Compound  Symmetry  Functional  Volume [Å³ per atom]
ordered Sb2Se0.5S2.5  Cm  PBEsol+D3  23.6